First-principles data

1. TiWO5 (C2/m), temperature: 300: Boltzmann equation in PET-MAD, on a structure that the potential relaxed and DFT didn't average κL at 300 K (MLIP, BTE) 6.31 W/mK, highest principal lattice thermal conductivity at 300 K from the Peierls–Boltzmann equation with a machine-learned force field 9.04 W/mK, smallest principal value of the MLIP-based BTE lattice thermal conductivity tensor at 300 K 4.07 W/mK, lattice thermal conductivity anisotropy ratio κ_max/κ_min at 300 K (BTE, machine-learned potential) 2.22, isotopically pure mean κL at 300 K (MLIP, BTE) 6.32 W/mK, MLIP-predicted mean relative line width of the phonon modes at 300 K from the Peierls-Boltzmann equation 3.11 %